Simulation summary

formula  symmetry  case  functional  remark  E_vac − EF [eV]
(0 1 0)-oriented InPt₂Ca₂ surface  C2/c  11.3 Å film  r²SCAN+SOC  -  3.4
(1 1 0)-oriented AlFeCrW surface  F-43m  6.2 Å film  DFT-r2SCAN  doubtful  4.8
(10-11)-oriented Co₆Nb₄Ta₃ surface  R-3m  12.6 Å film  HISS  -  4.2
(1 0 1)-oriented In₂ZnPd₃ surface  P4/mmm  12.0 Å film  DFT-HSE06  -  4.2
(0 1 0)-oriented In₂Pd surface  Fddd  4.9 Å film  DFT-r2SCAN  -  4.2
(0 1 0)-oriented PdIrSi₂ surface  Pmc2₁  18.2 Å film  r²SCAN+SOC  -  4.3
Ba2SrZn  -  (110) film, about 8 Å thick, with Ca for the outermost Ba  DFT-PBEsol  -  2.7
(0 1 0)-oriented Au₆Zr₂Sc surface  C2/m  23.0 Å film  DFT-PBEsol  -  4.5
NiSc  -  (110) thin film, about 9 Å thick, with Cu for the outermost Ni  DFT-r2SCAN  -  3.5
Rh5Zn4Si  P4/mmm  (110) surface, 6.2 Å film  DFT-PBEsol  -  5.0
(1 1 0)-oriented NiIrO₄ surface  I4₁md  4.4 Å film  DFT (LDA)  -  6.5
(1 0 1)-oriented Ag₄Au surface  I4/mmm  8.5 Å film  DFT-r2SCAN  -  4.2
(0 0 1)-oriented Fe₄B₃ surface  C2/c  3.7 Å film  DFT-PBEsol  -  4.6
La3In2Ga  P-3m1  (10-10) surface, 4.7 Å film  TM  -  3.0
(10-10)-oriented InIrHf surface  P-62m  15.5 Å film  r²SCAN+SOC  -  4.3
ZrNi5B2  Immm  (100) surface, 8.4 Å film  DFT-HSE06  -  4.4
(1 1 0)-oriented L21 GaRu₂Mn surface  -  8.4 Å film  SOGGA  not the ground state  4.6
(1 1 0)-oriented Ti₂ZrC₃ surface  I4/mmm  6.7 Å film  DFT-HSE06  -  4.1
(1 0 0)-oriented MgCaBa₆ surface  I4/mmm  9.5 Å film  DFT-r2SCAN  -  2.4
Ta4CoSi  P4/mcc  (101) surface, 5.8 Å film  HISS  -  4.3
TaPt2  -  (001) film, about 10 Å thick, with Ag for the outermost Pt  DFT-r2SCAN  -  4.9
NiCo₂Si₃  -  (11-20) thin film, about 8 Å thick ({110} on the underlying cubic axes), with Ir for the outermost Co  DFT-HSE06  -  4.8
La9Ga4  I4/m  (110) surface, 8.6 Å film  DFT-HSE06  -  3.0
(0 0 1)-oriented ZnCu₆Pt₅ surface  Immm  17.1 Å film  DFT-r2SCAN  -  5.2
Au3Ag2In2  C2/m  (001) surface, 13.2 Å film  DFT (LDA)  -  4.2
(1 0 1)-oriented Mn₅V₄Nb surface  P4/mmm  11.3 Å film  vdW-DF3-opt2  -  4.3
V4C2PS  P-6m2  (11-20) surface, 6.1 Å film  DFT-r2SCAN  -  5.1
NiAlGe  F-43m  (110) surface, 9.9 Å film  DFT-HSE06  -  4.7
(1 1 0)-oriented Zr₄CN₃ surface  P4/mmm  4.6 Å film  DFT (LDA)  -  3.0
(0 0 1)-oriented MoV₃ surface  Cmcm  4.3 Å film  DFT-HSE06  -  4.7
(0 0 1)-oriented GaCo₄Se₈ surface  F-43m  5.0 Å film  DFT-HSE06  -  5.6
Sc6Sn2Si  P-62m  (10-10) surface, 19.9 Å film  r²SCAN+SOC  -  3.6